Rb3NpO4(OH)2·H2O (space group P21/c), (001) surface, ending in Rb over O by r²SCAN => surface formation energy 0.32 J m-2
rhombohedral K₂PbS₂O₈ (space group R3̄m, no. 166), F_{O} center, 6c site (0, 0, 0.33), most favorable growth conditions for this defect by r2SCAN with HSE06 band edges => defect formation energy ΔH_D,q (q = +1, E_F = E_V) -1.85 eV, defect formation energy ΔH_D,q (q = 0, E_F = E_V) 2.01 eV, defect formation energy ΔH_D,q (q = -1, E_F = E_V) 4.30 eV